Simulation summary

According to r2SCAN+rVV10, a wurtzite Zn₀.₆₇Mg₀.₃₃O(0001) capacitor with Ru(0001) electrodes under short-circuit boundary conditions (8 cation planes thick, ordered alloy with zigzag chains of the rarer cation, hcp Ru strained to fit the film, abrupt single-domain model, at the interface that the polarization points away from) (remark: not checked against measurements) has an areal density of contacts from the film's O to the electrode's Ru of 12.2 per nm², a shortest length of contacts from the film's O to the electrode's Ru of 2.12 Å, a mean length of contacts from the film's O to the electrode's Ru of 2.29 Å, an areal density of contacts from the film's Zn to the electrode's Ru of 11.0 per nm², a shortest length of contacts from the film's Zn to the electrode's Ru of 2.77 Å and a mean length of contacts from the film's Zn to the electrode's Ru of 2.99 Å.
At the r2SCAN+rVV10 level, a shorted capacitor of tetragonal (P4mm) PbTiO3 (001) between Ru(0001) electrodes (11 cation planes thick, ending in TiO2, hcp Ru strained to fit the film, abrupt single-domain model, at the interface that the polarization points toward) (remark: not checked against measurements) shows an areal density of contacts from the film's O to the electrode's Ru of 8.0 per nm², a shortest length of contacts from the film's O to the electrode's Ru of 2.16 Å, a mean length of contacts from the film's O to the electrode's Ru of 2.24 Å, an areal density of contacts from the film's Ti to the electrode's Ru of 29.2 per nm², a shortest length of contacts from the film's Ti to the electrode's Ru of 2.40 Å and a mean length of contacts from the film's Ti to the electrode's Ru of 2.99 Å.
At the r2SCAN+rVV10 level, a shorted capacitor of monoclinic (P21/c) HfO₂ (001) between O-ended RuO₂(100) electrodes (8 cation planes thick, clamped to the polar phase's lattice, twofold axis a along the polar phase's long axis, rutile RuO2 strained to fit the film, single domain, at the narrower of its two interfaces) (remark: not checked against measurements; an electrode reconstructed; an interface reacted; the film reconstructed here) shows an areal density of contacts from the film's O to the electrode's Ru of 7.6 per nm², a shortest length of contacts from the film's O to the electrode's Ru of 1.92 Å, a mean length of contacts from the film's O to the electrode's Ru of 2.00 Å, an areal density of contacts from the film's Hf to the electrode's O of 11.5 per nm², a shortest length of contacts from the film's Hf to the electrode's O of 2.07 Å and a mean length of contacts from the film's Hf to the electrode's O of 2.30 Å.
At the r2SCAN+rVV10 level, a shorted metal-ferroelectric-metal structure of Pca2_1 Hf₀.₅Zr₀.₅O₂(111) with Ru(0001) as top and bottom electrodes (6 cation planes thick, ordered alloy, hcp Ru strained to fit the film, abrupt single-domain model, polarization counted from cubic fluorite, with Al in place of the metal of the electrode's first plane at its top interface, polarized toward the top interface, at the interface that the polarization points away from) (remark: not checked against measurements) shows an areal density of contacts from the film's O to the electrode's Ru of 11.0 per nm², a shortest length of contacts from the film's O to the electrode's Ru of 1.99 Å, a mean length of contacts from the film's O to the electrode's Ru of 2.19 Å, an areal density of contacts from the film's Zr to the electrode's Ru of 17.7 per nm², a shortest length of contacts from the film's Zr to the electrode's Ru of 2.93 Å and a mean length of contacts from the film's Zr to the electrode's Ru of 3.42 Å.